Computed values

- AlGa3SeTe5 (Cm), substitutional Sb on the Se site, sublattice concentration 1/5: r²SCAN net spin moment of the cell 1 μB, largest spin moment on one atom 0.350 μB